Simulation summary

Sc₂Ni₁₅Cu₂ in R3̄m by r²SCAN => incompressibility 184 GPa
K₄Fe₂O₅ in P2₁/c by r2SCAN+U => incompressibility 53 GPa
o-phosphoric anhydride by r²SCAN => incompressibility 43 GPa; vs expt.: P2O5 (amorphous): bulk modulus = 24.8 GPa (293 K)
Ti3SnC4 in Pm-3m by r²SCAN => incompressibility 236 GPa
Ni3Al15Ge4 in Im-3m by r²SCAN => incompressibility 84 GPa
BiCdO₃ in R3 by r2SCAN+rVV10 => incompressibility 121 GPa
MgZn₂S₃ in Cc by r²SCAN => incompressibility 72 GPa
Ge₃Te₂Se in P3̄m1 by r2SCAN+rVV10 => incompressibility 59 GPa